Computed values

Q: What does HSE06@PBE give for the (100) surface of ordered Sn0.5Ge0.5O2 (Cmmm, orthorhombic) (9.7 Å thick film)?
A: The conduction band minimum below the vacuum level is 6.97 eV.